## Al6CuIr2Ni (Amm2)
vdW-DF-C09 results
density of states N(E) averaged over approximately E_F ± 0.2 eV: 0.338 states/eV per atom

## CaCl6GeIn2 (R3)
HSE06 results
computed E_gap: 4.39 eV

## Hf4GaGeSi2 (P-6m2)
PBEsol results
E_f: -0.49 eV atom⁻¹

## Ba5As3 (P63/mcm)
r2SCAN results
average volume per atom: 37.9 A^3/atom

## Fe5Mn2Pt3 (P2/m), lattice fixed to that of Mn2Fe5Ni3
optPBE-vdW results
remark: doubtful
net magnetization: 0.66 μB per atom

## ordered Ba0.5Sr0.5Ni3 (R-3m)
MS1 results
computed E_gap: 0.00 eV

## Al3Co3Nb2 (P4mm)
revTPSS results
density of states N(E) averaged over approximately E_F ± 0.2 eV: 0.713 states/eV per atom

## InNi3S2Sn (R-3m)
PBEsol results
density of states N(E) averaged over approximately E_F ± 0.2 eV: 0.497 states/eV per atom

## Cl4Si (I-43m), under an applied pressure of 1.5 GPa
PBEsol+D3(BJ) results
direction-averaged hole mass m_h (harmonic mean): 1.424 m₀

## BiCsSr (P4/nmm)
PBEsol results
E_f: -0.73 eV atom⁻¹

## CsMnOSe (P4/nmm), on the lattice of TlMnOSe
PBEsol+U+SOC results
density of states N(E) averaged over approximately E_F ± 0.2 eV: 0.718 states/eV per atom
maximum site-projected spin moment: 4.275 Bohr magnetons
magnitude of the largest atomic orbital magnetic moment: 0.048 Bohr magnetons

## ordered InSnSb0.25As0.75 (P-43m)
HSE06 results
remark: doubtful
density of states N(E) averaged over approximately E_F ± 0.4 eV: 0.340 states/eV per atom